According to rVV10, Se substituting for Cl in SrH4O2Cl2 [C2/c] (1 in 8) has a total magnetization of the cell of 1 μ_B and a maximum local spin moment of 0.418 μ_B.